Simulation summary

hydroxylated (101) face of α-cristobalite SiO2 with 4.9 OH nm⁻² present as single silanols, band of the rock of CH3 bonded to C (mixed with the O-C stretch of CH2 bonded to C and O; C-C stretch of CH3 bonded to C; the 2nd highest in wavenumber of 3 such; one mode per cell) at the reacting site after the step O-H* + Hf(OEt)4 → O-Hf(OEt)3* + EtOH, 1.6 nm² cell; DFT (PBEsol) (remark: not checked against measurements; the product may have lower forms); infrared intensity (per cell, field normal to the surface) 21 km/mol